According to r2SCAN+rVV10, tris(dimethylamino)silane adsorbed on a full inhibitor layer of aniline (bound by aniline → C6H6N* + ½ H2; 2.0 per nm²) on bare W(110) (1.48 nm² cell) (remark: not checked against measurements; its electronic state is in doubt) has a molecular adsorption energy (negative if bound) of -0.98 eV.
At the r2SCAN+rVV10 level, RuO4 adsorbed on a full inhibitor layer of bis(dimethylamino)dimethylsilane (bound by SiMe2(NMe2)2 → SiC6H17N2* + ½ H2; 1.9 per nm²), less one molecule per cell, on bare Ru(0001) slab (in-plane cell area 1.57 nm²) (remark: not checked against measurements) shows a molecular adsorption energy (negative if bound) of -4.93 eV.
According to r2SCAN+rVV10, H2 adsorbed on methylated amorphous SiO2 (a model of SiOCH), with 2.8 Si-CH3 and 1.4 OH per nm², carrying the product of O-H* + Ru(cymene)(chd) → O-Ru(cymene)(chd·H)* (in-plane cell area 1.45 nm²) (remark: not checked against measurements; one patch of a glass that a learned potential made; the slab may have a lower form) has a molecular adsorption energy (negative if bound) of -0.08 eV.
According to optB88-vdW//r2SCAN+rVV10, H2 adsorbed on a full inhibitor layer of (dimethylamino)trimethylsilane (bound by SiMe3(NMe2) + H* → SiC3H9* + C2H7N; 2.0 per nm²) on β-Si3N4(0001) with 6.0 OH and 6.0 NH per nm² (1.50 nm² cell) (remark: r2SCAN+rVV10 missed its lab check on layers' densities and losses; the slab has a lower form) has a molecular adsorption energy (negative if bound) of -0.05 eV.